Simulation summary

Formula, Symmetry, Case, Method, Result
NbMo3S8, Imm2, +0.8% biaxial strain in the (010) plane, PBE+D3(BJ), "elastic strain energy 1.859 meV per atom; average in-plane normal stress (+ tensile, − compressive) 2.084 GPa"
IrO2, Pa-3, +2% biaxial strain in the (111) plane, PBEsol, "elastic strain energy 13.93 meV per atom; average in-plane normal stress (+ tensile, − compressive) 11.15 GPa"
Mg₃Se₂Te, P3m1, ε_biax = +0.75% in the (0001) plane, WC, "elastic strain energy 0.672 meV per atom; average in-plane normal stress (+ tensile, − compressive) 0.483 GPa"
Co₇Mo₆ mu phase, -, ε_biax = -0.8% in the (0001) plane, SevenNet-l3i5 (machine-learned potential), "elastic strain energy 2.580 meV per atom; average in-plane normal stress (+ tensile, − compressive) -4.050 GPa"
CoGeNiSi, P2₁/m, ε_biax = -1.5% in the (001) plane, PBEsol, "elastic strain energy 5.200 meV per atom; average in-plane normal stress (+ tensile, − compressive) -4.565 GPa"
BiSbSeTe₂, Cm, ε_biax = +1.5% in the (001) plane, PET-OMat-S+D3(BJ) (machine-learned potential), "elastic strain energy 2.179 meV per atom; average in-plane normal stress (+ tensile, − compressive) 0.711 GPa"
AlAs₇In₆, I-4m2, uniaxial strain ε = -3% along [110], PBEsol, "elastic strain energy 3.713 meV per atom; σ (uniaxial, tension positive) -1.407 GPa"
As₃GaIn₃P, Pmm2, uniaxial strain ε = +0.75% along [100], PET-OMat-S (machine-learned potential), "elastic strain energy 0.370 meV per atom; σ (uniaxial, tension positive) 0.569 GPa"